DFT results

| Formula | Symmetry | Case | Theory | Remark | Result |
|---|---|---|---|---|---|
| intermetallic Zr3Al | Pm-3m | interstitial N (N_i) | RPBE + defect scattering theory | not checked against measurements | residual resistivity per atomic percent in the dilute limit 35.5 μΩ cm per at.% |
| intermetallic CuAl | C2/m | Cl substituting for Al in an off-center position, Al site, Wyckoff position 4i, nearest neighbor Cu at 2.50 Å, β = 125° | LAK + defect scattering theory | not checked against measurements | orientationally averaged specific residual resistivity (dilute limit) 16.8 μΩ cm per at.% |
| intermetallic Al3Ir | P63/mmc | interstitial N (N_i) | r2SCAN + defect scattering theory | not checked against measurements; the lattice has imaginary phonons in one or more functionals; may not be converged with the cell's size | orientationally averaged specific residual resistivity (dilute limit) 35.1 μΩ cm per at.%; dilute-limit defect resistivity per at.% for current along a 32.7 μΩ cm per at.%; specific residual resistivity along the c axis (dilute limit) 39.9 μΩ cm per at.% |
| NiSi (nickel silicide) | Pnma | interstitial O (O_i) | RPBE + defect scattering theory | not checked against measurements | orientationally averaged specific residual resistivity (dilute limit) 19.8 μΩ cm per at.% |